formula; space group; system; method; theoretical band-gap energy [eV]
Ga5InBAs7; R3m, No. 160; -; rev-vdW-DF2; 0.0
Ir6Zn3ZrAl2; Immm; +1.5% biaxial strain in the (100) plane, other dimensions held; HISS; 0.0